{"compound": "monoclinic HfO₂", "system": "W substituting for Hf neighboring Y substituting for Hf", "method": "PBE0", "charge-state transition level (+/0) referenced to the VBM [eV]": 3.42, "acceptor ionization energy (0/-) [eV]": 4.09, "charge-state transition level (-/2-) referenced to the VBM [eV]": 5.56}